Computed values

Zn2GeS4 [Pmn21, no. 31], (110)-oriented surface; r2SCAN; ionization energy: 6.49 eV
CaPb2Sb2 [R-3m, no. 166], (0001)-oriented surface; r²SCAN+rVV10; ionization energy: 3.28 eV